Computed values

| Formula | Symmetry | Functional | Bulk modulus [GPa] |
|---|---|---|---|
| Pt$_{2}$Mg$_{2}$Si$_{3}$ | C2/m | PET-OMat-S (machine-learned potential) | 118 |